Formula & Symmetry & Case & Method & Result \\
\hline
Sr$_{2}$Ag$_{2}$PtO$_{2}$Se$_{2}$ & I4/mmm, No. 139 & - & PBEsol & elastic constant C33 79.56 GPa; elastic constant C44 24.74 GPa; Poisson's ratio (Hill average) 0.335; longitudinal speed of sound in a polycrystal 3.927 km/s; transverse speed of sound in a polycrystal 1.956 km/s; elastic Debye temperature 247.3 K \\
YTiVIr$_{2}$ & I$\bar{4}$m2, No. 119 & - & PBEsol & elastic constant C33 246.3 GPa; elastic constant C44 47.80 GPa; Poisson's ratio (Hill average) 0.361; longitudinal speed of sound in a polycrystal 4.802 km/s; transverse speed of sound in a polycrystal 2.236 km/s; elastic Debye temperature 285.4 K \\
RbCuC$_{2}$ & P4$_{2}$/mmc, No. 131 & - & HSE06 & elastic constant C33 17.69 GPa; elastic constant C44 3.36 GPa; Poisson's ratio (Hill average) 0.298 \\
LaRhGa4Si2 & P4/mmm & on the lattice of LaRhAl4Si2 & r2SCAN & elastic constant C33 144.8 GPa; elastic constant C44 55.32 GPa; Poisson's ratio (Hill average) 0.352; longitudinal speed of sound in a polycrystal 4.733 km/s; transverse speed of sound in a polycrystal 2.264 km/s; elastic Debye temperature 288.5 K \\
Sc$_{4}$AuAg$_{2}$In & R$\bar{3}$m, No. 166 & - & PBEsol & elastic constant C33 172.2 GPa; elastic constant C44 29.02 GPa; Poisson's ratio (Hill average) 0.341; longitudinal speed of sound in a polycrystal 4.315 km/s; transverse speed of sound in a polycrystal 2.118 km/s; elastic Debye temperature 261.8 K \\
BaZnSi & P6$_{3}$/mmc, No. 194 & - & LDA & elastic constant C33 85.10 GPa; elastic constant C44 35.83 GPa; Poisson's ratio (Hill average) 0.225; longitudinal speed of sound in a polycrystal 4.501 km/s; transverse speed of sound in a polycrystal 2.682 km/s; elastic Debye temperature 301.5 K \\
Sb$_{6}$MoO$_{12}$ & R$\bar{3}$, No. 148 & - & r2SCAN & elastic constant C33 94.17 GPa; elastic constant C44 14.26 GPa; Poisson's ratio (Hill average) 0.257; longitudinal speed of sound in a polycrystal 2.739 km/s; transverse speed of sound in a polycrystal 1.567 km/s; elastic Debye temperature 204.4 K \\
LaAu5 & P6/mmm & - & r2SCAN & elastic constant C33 173.2 GPa; elastic constant C44 18.87 GPa; Poisson's ratio (Hill average) 0.393; longitudinal speed of sound in a polycrystal 3.269 km/s; transverse speed of sound in a polycrystal 1.374 km/s; elastic Debye temperature 167.5 K \\
BaCdBiF & P4/nmm & - & r2SCAN & elastic constant C33 44.51 GPa; elastic constant C44 18.40 GPa; Poisson's ratio (Hill average) 0.293; longitudinal speed of sound in a polycrystal 2.984 km/s; transverse speed of sound in a polycrystal 1.614 km/s; elastic Debye temperature 178.9 K \\
Lu$_{4}$FeCd$_{3}$ & P4/mmm, No. 123 & - & r2SCAN & elastic constant C33 88.89 GPa; elastic constant C44 55.96 GPa; Poisson's ratio (Hill average) 0.290; longitudinal speed of sound in a polycrystal 3.451 km/s; transverse speed of sound in a polycrystal 1.877 km/s; elastic Debye temperature 221.8 K \\
In$_{6}$MoO$_{12}$ & R$\bar{3}$, No. 148 & - & PBEsol & elastic constant C33 273.2 GPa; elastic constant C44 73.86 GPa; Poisson's ratio (Hill average) 0.329; longitudinal speed of sound in a polycrystal 5.947 km/s; transverse speed of sound in a polycrystal 3.000 km/s; elastic Debye temperature 433.9 K \\
Ba$_{2}$SnTe$_{3}$ & P$\bar{3}$m1, No. 164 & - & r2SCAN & elastic constant C33 52.24 GPa; elastic constant C44 29.24 GPa; Poisson's ratio (Hill average) 0.267; longitudinal speed of sound in a polycrystal 3.343 km/s; transverse speed of sound in a polycrystal 1.885 km/s; elastic Debye temperature 182.2 K \\